## the reaction BC* → B* + C* on Si-terminated C54-TiSi2(111)
r2SCAN+rVV10//rev-vdW-DF2 results
remark: not checked against measurements; the surface itself rearranges
reaction energy E_rxn, non-interacting separate adsorbates: 0.40 eV